{"compound": "BaIn2As2 (barium indium arsenide)", "space_group": "R-3m", "method": "r2SCAN+rVV10", "quadrupole coupling size (In) [MHz]": 189, "highest NQR line (In) [MHz]": 31.4, "field gradient Vzz (As) [×10²¹ V/m²]": -8.37, "field gradient's asymmetry (As)": 0.00, "quadrupole coupling size (As) [MHz]": 62.9, "highest NQR line (As) [MHz]": 31.5}
{"compound": "CsInO2", "space_group": "I-42d", "method": "r2SCAN shifted to the HSE06 gap", "onset of direct absorption at 1 per μm [eV]": 3.42, "theoretical onset above band gap [eV]": 0.04, "onset of direct absorption at 10 per μm [eV]": 4.03, "direct absorption at 589 nm [per μm]": 0.00, "efficiency of an ideal solar cell 0.5 μm thick by direct absorption [%]": 1.6}
{"compound": "CsLu2F8", "space_group": "Cmmm", "method": "r²SCAN", "hole mass (along c) [m_e]": 4.4, "hole mass (along a) [m_e]": 10}
{"compound": "Fe-Ni compound Fe3Ni", "space_group": "P4/mmm", "method": "r²SCAN", "net magnetic moment [μB per atom]": 2.32}
{"compound": "Sc-Ag-Ga compound Sc3AgGa", "space_group": "Cmcm", "method": "r²SCAN", "formation energy [eV per atom]": -0.39}
{"compound": "C9H12Cl2NO4P", "space_group": "P-1", "method": "r2SCAN+rVV10", "mean Bader basin volume (C) [Å³]": 9.4, "mean Bader basin volume (H) [Å³]": 5.2, "mean Bader basin volume (P) [Å³]": 4.4, "mean Bader basin volume (O) [Å³]": 17.4, "mean Bader basin volume (N) [Å³]": 11.4, "mean Bader basin volume (Cl) [Å³]": 31.8}
{"compound": "YbAl2Cl8", "space_group": "I41/acd", "method": "r2SCAN+rVV10", "gap slope with pressure [meV/GPa]": 50.0, "theoretical gap slope with log volume [eV]": -0.80, "theoretical least direct gap slope with log volume [eV]": -0.80, "hydrostatic bulk modulus [GPa]": 15.9}
{"compound": "C1 Li2 Mn1 O7 S1", "space_group": "P21/m", "method": "r2SCAN+U", "distance to the next valence band of its spin [eV]": 0.00}
{"compound": "La-Mg-Pt compound LaMgPt", "space_group": "P21/m", "method": "r²SCAN", "plasma frequency [eV]": 2.83, "rms Fermi velocity [×10⁵ m/s]": 3.26, "resistivity times mean free path [×10⁻¹⁶ Ω m²]": 21.4, "lowest plasma frequency [eV]": 1.97, "highest plasma frequency [eV]": 3.69, "resistivity times mean free path along best axis [×10⁻¹⁶ Ω m²]": 13.1}
{"compound": "beta-BiFeO3", "space_group": "Pnma", "method": "r2SCAN+U", "elastic constant (C11) [GPa]": 262, "elastic constant (C12) [GPa]": 135, "elastic constant (C13) [GPa]": 135, "elastic constant (C22) [GPa]": 270, "elastic constant (C23) [GPa]": 137, "elastic constant (C33) [GPa]": 281}
{"compound": "Y-Pt-In compound YPt6In", "space_group": "P4/mmm", "method": "r²SCAN", "elastic constant (C11) [GPa]": 272, "elastic constant (C12) [GPa]": 162, "elastic constant (C13) [GPa]": 167, "elastic constant (C33) [GPa]": 273, "elastic constant (C44) [GPa]": 88.3, "elastic constant (C66) [GPa]": 81.1}
{"compound": "ZrRu3C (zirconium ruthenium carbide)", "space_group": "Pm-3m", "method": "r²SCAN", "shear modulus [GPa]": 167, "Young's modulus [GPa]": 417, "Poisson ratio": 0.25, "density [g/cm³]": 9.99, "hydrostatic bulk modulus [GPa]": 277, "universal anisotropy index": 0.10}